| crystal | space group | functional | result |
|---|---|---|---|
| FePd<sub>3</sub>Pt<sub>2</sub> | Cmmm | r²SCAN | reflectance (450 nm) 70 %; reflectance (550 nm) 70 %; reflectance (633 nm) 71 %; reflectance (650 nm) 72 % |
| KSrInTe<sub>3</sub> | Cmcm | r²SCAN+rVV10 | formation energy -1.21 eV/atom |
| Er5S7 | C2/m | r²SCAN | mean Bader charge (Er) 1.92 e; mean Bader charge (S) -1.37 e |
| Cs<sub>2</sub>Na<sub>2</sub>CeS<sub>4</sub> | C2/m | r²SCAN+rVV10 | mean Bader charge (Cs) 0.79 e; mean Bader charge (Na) 0.81 e; mean Bader charge (Ce) 1.97 e; mean Bader charge (S) -1.29 e |